Calculated properties

According to SOGGA, Au8CdInSb6 (Immm) has a DOS near E_F (about ±0.4 eV) of 0.452 states/eV per atom.
Measurements on undoped MgSiO3 (enstatite, Pbca) find a band gap of 8.8 eV (300 K, normal-incidence specular reflectance). At the HSE06 hybrid DFT level, Re substituting for Mg in MgSiO3 post-perovskite (Cmcm) (16.7% Re) shows a calculated largest energy gap near the Fermi level of 2.866 eV, a calculated HOMO-LUMO energy gap ΔE_HL of 2.216 eV, a total magnetic moment per cell of 1 Bohr magnetons and a largest local magnetic moment (spin contribution) of 0.605 Bohr magnetons.
At the PBEsol+SOC level, the (110) surface of B2 ZrCo (Pm-3m) (6.7 Å film) (remark: not the ground state) shows a work function Φ of 3.94 eV.
According to r2SCAN meta-GGA, MgLu3Rh3ZnCu (Pm, monoclinic) has an average distance from Zn to its 12 nearest neighbors of 2.930 Å and an average distance from Cu to its 12 nearest neighbors of 2.919 Å.
According to HSE06 hybrid DFT, ZrPd2Sb(10-10) surface (P6_3/mmc, hexagonal) (11.5 Å slab) (remark: doubtful: it includes the strain energy of another functional's geometry) has a surface formation energy of 1.56 J m-2.
According to HSE06 hybrid DFT, a Mo_V center (site 1 of 2) in tavorite LiPVO4F (Mo doping level: 16.7%) has a calculated largest energy gap near the Fermi level of 2.224 eV, a calculated HOMO-LUMO energy gap ΔE_HL of 2.224 eV and a total magnetic moment per cell of 13 Bohr magnetons.
According to DFT-LDA, 1T-zirconium disulfide has a V/N of 20.9 Å3/atom.
According to HSE06+D3(BJ), Sn substituting for Bi (site 1 of 4) in BiBr (P-1) (1 in 16) (remark: doubtful: it includes the strain energy of another functional's geometry) has a substitutional energy of 0.31 eV.
At the LMBJ level, a Cd_Ga center (site 2 of 3) in InGa5PAs5 (P2, monoclinic) (substitution level 1/10) (remark: doubtful) shows a total magnetic moment per cell of 0.333 Bohr magnetons and a largest local magnetic moment (spin contribution) of 0.046 Bohr magnetons.
At the SCAN level, a Nb_Ta center in HfTaSnSe6 (P3m1, trigonal) (substitution level 1/4) (remark: doubtful: it includes the strain energy of another functional's geometry) shows a substitutional energy of -0.33 eV.
According to AM05, a Ga_Hf center (4-fold site) in Hf3Si2 (P4/mbm, tetragonal) (substitution level 1/18) (remark: doubtful: it includes the strain energy of another functional's geometry) has a substitutional energy of 1.27 eV.
According to optB88-vdW, a Fe_Ru center in RuAl6 (Cmcm, orthorhombic) (substitution level 1/4) (remark: doubtful: it includes the strain energy of another functional's geometry) has a substitutional energy of 0.93 eV.